Computed values

Within r2SCAN+rVV10, AlN:Ca,Sn (12.5 and 12.5 cat%, respectively), layered hexagonal structure with the layers fixed flat (relaxed lattice parameters and positions (zero stress), one Al<sub>36</sub>Ca<sub>6</sub>Sn<sub>6</sub>N<sub>48</sub> SQS, no configurational averaging) is found to have an average volume per cation of 22.10 Å^3 and a unit-cell c/a ratio of 1.278.